DFT results

r2SCAN on HSE06 geometries gives Ag(Zn)-Sn(Zn) in ZnO (charge +2, spin 1/2, about C1 symmetry, nucleus: Zn with 4 O at 1.96 to 1.98 Å, 3.44 Å from the atom with the most spin) (remark: the isotropic part lacks core polarization) an a_iso(⁶⁷Zn) of -7.41 MHz and an axial component (A∥ − A_iso)/2 of the ⁶⁷Zn hyperfine tensor of -1.15 MHz.

PBEsol on HSE06 geometries predicts that Zn(Ga)-V(N) in GaN (charge +1, spin 1/2, about Cs symmetry, nucleus: Zn with 3 N at 1.95 to 1.96 Å, part of the defect, 3.5 Å from the atom with the most spin) (remark: this charge is never the stable one; the isotropic part lacks core polarization) has an a_iso(⁶⁷Zn) of 0.47 MHz and an axial component (A∥ − A_iso)/2 of the ⁶⁷Zn hyperfine tensor of 3.46 MHz.